CF<sub>2</sub> adsorbed at a hydroxylated wurtzite ZnO(0001) surface bearing 5.6 OH in bridging sites per nm², coverage 0.92 per nm², reacted: split into CF (on O and Zn) and F (on Zn), 1 C-F bond opened by rev-vdW-DF2//r2SCAN+rVV10 (remark: not checked against measurements; the slab has an unscreened polarization field; other products may be lower) → adsorption energy of the reacted state relative to the gas-phase molecule (negative if exothermic) -3.62 eV
atomic Cl adsorbed on α-cristobalite SiO2(101) with 4.9 Si-CH3 per nm², coverage 0.61 per nm², reacted: on 1 Si, CH3 came loose from the slab, and in the surface 1 Si-C bond opened by rev-vdW-DF2//r2SCAN+rVV10 (remark: not checked against measurements; other products may be lower) → adsorption energy of the reacted state relative to the gas-phase molecule (negative if exothermic) -1.02 eV
CH3 adsorbed on TiN(111), with a full layer of NH in the places of the next N, coverage 1.08 per nm², reacted: CH4 (with H from the surface, unbound) by r2SCAN+rVV10 (remark: not checked against measurements; an idealized termination; other products may be lower) → adsorption energy of the reacted state relative to the gas-phase molecule (negative if exothermic) -1.95 eV
Br<sub>2</sub> adsorbed on Ir(111)-(2×2)-O with 0.25 ML O in fcc hollows, coverage 0.98 per nm², reacted: split into 2 × Br (on Ir), 1 Br-Br bond opened by vdW-DF2 (remark: not checked against measurements; other products may be lower) → adsorption energy of the reacted state relative to the gas-phase molecule (negative if exothermic) -2.44 eV
SiH2(NHtBu)2 adsorbed on bare anatase TiO2(101), coverage 0.52 per nm², reacted: its Si on 1 O, rearranged, and in the adsorbate 1 Si-H bond opened and 1 N-H bond formed by r2SCAN+rVV10 (remark: not checked against measurements; electrons probably enter the slab's conduction band, so it's sensitive to the cell and method; other products may be lower) → adsorption energy of the reacted state relative to the gas-phase molecule (negative if exothermic) -1.91 eV
CH<sub>2</sub> on Si(100)-(2×1) with each dimer atom capped by a single H, coverage 0.85 per nm², reacted: CH3 (with H from the surface, on Si) by HSE06-D3//r2SCAN+rVV10 (remark: not checked against measurements; other products may be lower) → adsorption energy of the reacted state relative to the gas-phase molecule (negative if exothermic) -4.98 eV
NH<sub>2</sub> on Ge(100)-(2×1) with each dimer atom capped by a single H, coverage 0.78 per nm², reacted: NH3 (with H from the surface, unbound) by RPBE-D3//r2SCAN+rVV10 (remark: not checked against measurements; other products may be lower) → adsorption energy of the reacted state relative to the gas-phase molecule (negative if exothermic) -2.03 eV
hexafluorobutadiene adsorbed on Ru(0001), with a quarter layer of O in hcp hollows (2×2), coverage 0.99 per nm², reacted: split into F (on Ru) and C4F5 (on O and Ru), 1 C-F bond opened by r2SCAN+rVV10 (remark: not checked against measurements; other products may be lower) → adsorption energy of the reacted state relative to the gas-phase molecule (negative if exothermic) -3.12 eV
Sn(NMe2)4 adsorbed on bare RuAl(110), coverage 1.00 per nm², reacted: split into SnC6H18N3 (on Al and Ru) and C2H6N (on Al and Ru), 1 Sn-N bond opened by vdW-DF2 (remark: the same calculation in r2SCAN+rVV10 missed its lab check; other products may be lower) → adsorption energy of the reacted state relative to the gas-phase molecule (negative if exothermic) -2.94 eV
SiCl<sub>4</sub> on monoclinic HfO<sub>2</sub>(001) after fluorination to 7.6 bridging F per square nanometre, coverage 0.95 per nm², reacted: split into SiCl3 (on Hf and O) and Cl (on Hf), 1 Si-Cl bond opened by r2SCAN+rVV10 (remark: not checked against measurements; one of several forms of this termination; the surface is metastable, as it has a lower form; other products may be lower) → adsorption energy of the reacted state relative to the gas-phase molecule (negative if exothermic) -1.68 eV
SiH<sub>3</sub>Cl on unpassivated, bare Rh(111), coverage 1.01 per nm², reacted: split into SiCl (on Rh) and 3 × H (on Rh), 3 Si-H bonds opened by r2SCAN+rVV10 (remark: this method missed its lab check) → adsorption energy of the reacted state relative to the gas-phase molecule (negative if exothermic) -4.17 eV
O<sub>2</sub>/β-Si<sub>3</sub>N<sub>4</sub>(0001) adsorption system, bare surface, coverage 0.67 per nm², reacted: split into O (on N and Si) and O (on Si), 1 O-O bond opened by r2SCAN+rVV10 (remark: not checked against measurements; the surface is metastable, as it has a lower form; other products may be lower) → adsorption energy of the reacted state relative to the gas-phase molecule (negative if exothermic) -2.65 eV
WCl<sub>6</sub> adsorbate on a hydroxylated monoclinic ZrO<sub>2</sub>(-111) surface with a bridging OH coverage of 4.5 per nm², coverage 0.75 per nm², reacted: split into WCl5 (on O and Zr) and Cl (on Zr), 1 W-Cl bond opened by RPBE-D3//r2SCAN+rVV10 (remark: not checked against measurements; other products may be lower) → adsorption energy of the reacted state relative to the gas-phase molecule (negative if exothermic) -3.14 eV
Si<sub>2</sub>H<sub>6</sub> on clean amorphous InGaZnO<sub>4</sub>, coverage 0.86 per nm², reacted: split into SiOH3 (with O from the surface, unbound) and SiH3 (on O), 1 Si-Si bond opened by rev-vdW-DF2//r2SCAN+rVV10 (remark: not checked against measurements; one small patch, and a learned potential made the glass; other products may be lower) → adsorption energy of the reacted state relative to the gas-phase molecule (negative if exothermic) -2.54 eV
atomic F adsorbed on hydroxylated rutile SnO2(110), with 4.7 terminal OH and 4.7 bridging OH per nm², coverage 0.78 per nm², reacted: HF (with H from the surface, unbound) by RPBE-D3//r2SCAN+rVV10 (remark: not checked against measurements; depends on the slab's thickness; other products may be lower) → adsorption energy of the reacted state relative to the gas-phase molecule (negative if exothermic) -1.16 eV
trimethyl(pyrrolidino)silane adsorbed on bare θ-TaN(0001), ending in Ta, coverage 1.12 per nm², reacted: split into SiC6H14N (on Ta), CH2 (on Ta) and H (on Ta), 1 Si-C and 1 C-H bonds opened by r2SCAN+rVV10 (remark: this method missed its lab check; the surface is metastable, as it has a lower form; other products may be lower) → adsorption energy of the reacted state relative to the gas-phase molecule (negative if exothermic) -4.30 eV
AlMe2Cl adsorbed on Mo(110), with half a layer of O in threefold hollows (2×1), coverage 0.89 per nm², reacted: split into AlCH3Cl (on Mo and O) and CH3 (on Mo), 1 Al-C bond opened by vdW-DF2 (remark: not checked against measurements; counts from the monomer, though the vapour can be largely dimers; other products may be lower) → adsorption energy of the reacted state relative to the gas-phase molecule (negative if exothermic) -1.83 eV
H<sub>2</sub>O<sub>2</sub>/β-Ga<sub>2</sub>O<sub>3</sub>(010) adsorption system, bare surface, coverage 0.73 per nm², reacted: split into O2 (on Ga) and 2 × H (on O), 2 O-H bonds opened by ωB97M-V//r2SCAN+rVV10 (remark: the surface is metastable, as it has a lower form; other products may be lower) → adsorption energy of the reacted state relative to the gas-phase molecule (negative if exothermic) -3.33 eV
AlHMe2 adsorbed on bare α-Al2O3(0001), coverage 0.73 per nm², reacted: split into AlCH3 (on O), H (on Al) and CH3 (on Al), 1 Al-H and 1 Al-C bonds opened by RPBE-D3//r2SCAN+rVV10 (remark: not checked against measurements; counts from the monomer, though the vapour can be largely dimers) → adsorption energy of the reacted state relative to the gas-phase molecule (negative if exothermic) -4.01 eV
F<sub>2</sub> on unpassivated, bare Ti(0001), coverage 0.84 per nm², reacted: split into 2 × F (on Ti), 1 F-F bond opened by r2SCAN+rVV10 (remark: this method missed its lab check; the slab's magnetism is unchecked; the slab's magnetism is probably much exaggerated) → adsorption energy of the reacted state relative to the gas-phase molecule (negative if exothermic) -11.49 eV
SiMe3Cl adsorbed on bare hexagonal La2O3(0001), coverage 0.83 per nm², reacted: split into SiC3H9 (on O) and Cl (on La), 1 Si-Cl bond opened by RPBE-D3//r2SCAN+rVV10 (remark: not checked against measurements; other products may be lower) → adsorption energy of the reacted state relative to the gas-phase molecule (negative if exothermic) -1.76 eV
RuO<sub>4</sub> adsorbed on H-terminated 4H-SiC(0001), with one H on each top Si atom, coverage 1.02 per nm², reacted: split into RuO (on C and Si) and 3 × OH (with H from the surface, on Si), 3 Ru-O bonds opened by RPBE-D3//r2SCAN+rVV10 (remark: not checked against measurements; other products may be lower) → adsorption energy of the reacted state relative to the gas-phase molecule (negative if exothermic) -3.27 eV
SiMe2(NMe2)2 adsorbed on bare W(110), coverage 0.88 per nm², reacted: split into SiC5H15N2 (on W) and CH3 (on W), 1 Si-C bond opened by rev-vdW-DF2 (remark: the same calculation in r2SCAN+rVV10 missed its lab check; other products may be lower) → adsorption energy of the reacted state relative to the gas-phase molecule (negative if exothermic) -2.60 eV
AlCl3 adsorbed on GaN(0001), with three F for every four top Ga atoms, coverage 0.95 per nm², reacted: split into AlCl2 (on F and Ga) and Cl (on Ga), 1 Al-Cl bond opened by ωB97M-V//r2SCAN+rVV10 (remark: not checked against measurements; the slab has an unscreened polarization field; counts from the monomer, though the vapour can be largely dimers; other products may be lower) → adsorption energy of the reacted state relative to the gas-phase molecule (negative if exothermic) -3.79 eV